First-principles data

| Crystal | System | Functional | Remark | ΔH_298K for the reaction [eV] |
|---|---|---|---|---|
| reaction Pt(CH3)2(cod)(g) + SiH4(g) → PtSi(s) + 5 C2H2(g) + 6 H2(g) | cod: 1,5-cyclooctadiene | ωB97M-V with measured sublimation enthalpies and rev-vdW-DF2's formation energy of the solid | this method missed its lab check | 9.22 |